Simulation summary

| formula | symmetry | method | remark | result |
|---|---|---|---|---|
| FeAgI₄ | #82 | PET-OMat-S (machine-learned potential) | not the ground state | arithmetic mean of the Voigt and Reuss shear moduli 2.91 GPa; Young's modulus (Voigt–Reuss–Hill average) 6.97 GPa; elastic modulus C11 6.29 GPa; elastic modulus C12 0.46 GPa; elastic modulus C13 3.90 GPa; elastic modulus C33 10.00 GPa |
| In₂Ti₆O | #164 | MACE-MPA-0 (machine-learned potential) | without LO-TO splitting | highest optical phonon frequency at Γ 442 cm-1 |